Simulation summary

At the transition-state theory on optB88-vdW//r2SCAN+rVV10 level, the reaction Ru(dmbd)(CO)3 → Ru(dmbd)(CO)2* + CO* (Ru(dmbd)(CO)3 = tricarbonyl(2,3-dimethylbutadiene)ruthenium) at a full inhibitor layer of 3-hexyne (bound by hexyne → C6H9* + ½ H2; 3.2 per nm²) on bare Ru(0001) (1.57 nm² cell, gas at 10 Pa) (remark: not checked against measurements; with estimated vibrations) shows a k_B T² d ln k/dT for the reaction from the adsorbed state at 250 °C of 1.79 eV, a log10 k_fwd (k_fwd in s⁻¹, adsorbed reactant) at 250 °C of -5.5, a log10(k_−1/s⁻¹) for the reverse step at 250 °C of -4.8 and a decadic logarithm of the reaction probability per incident molecule at 250 °C of -19.6.